DFT results

silicon carbide (No. 186), C interstitial at the C-core 30° basal Shockley partial dislocation, 4H polytype, Burgers vector 1/3⟨1-100⟩, line along ⟨11-20⟩, glide plane (0001), core structure: glide set, with its core atoms paired along the line, one defect per 12.3 Å of line by r²SCAN (remark: not checked against measurements) → charge transition level ε(+1/0) at the dislocation core, relative to the bulk VBM 0.93 eV, charge transition level ε(+2/+1) in the bulk, relative to the VBM 0.63 eV, charge transition level ε(+1/0) in the bulk, relative to the VBM 1.13 eV, charge transition level ε(0/-1) in the bulk, relative to the VBM 2.22 eV, charge transition level ε(-1/-2) in the bulk, relative to the VBM 2.32 eV
gallium arsenide (No. 216), Cu_i at the As core of the Lomer edge dislocation, Burgers vector 1/2⟨110⟩, line along ⟨110⟩, glide plane (001), core structure: 5/7 ring, one defect per 16.0 Å of line by r²SCAN (remark: not checked against measurements; includes the potential of a charged line, which depends on the cell; the crystal between the cell's cores is strongly sheared) → charge transition level ε(+1/-1) at the dislocation core, relative to the bulk VBM 0.31 eV
silicon (No. 227), interstitial hydrogen atom at a 90° Shockley partial dislocation, Burgers vector 1/6⟨112⟩, line along ⟨110⟩, glide plane (111), core structure: glide set, with the double-period reconstruction, one defect per 15.4 Å of line by r²SCAN (remark: not checked against measurements) → charge transition level ε(+1/0) at the dislocation core, relative to the bulk VBM 0.39 eV, charge transition level ε(+1/-1) in the bulk, relative to the VBM 0.56 eV